Computed values

crystal  system  theory  remark  resonant phonon-scattering frequency [THz]
3C-carborundum  Ga_Si, in the q = -1 charge state  r2SCAN + T-matrix  not checked against measurements; the defect's scattering is probably a little low; a weak resonance can come from the cell's size  5.8